TaVO5 in P21/c, interstitial H
functional: the study of a defect (r²SCAN+rVV10, against HSE06's band edges)
formation energy of interstitial H⁺ with the Fermi level at the valence band maximum (H₂ gas reference): -2.72 eV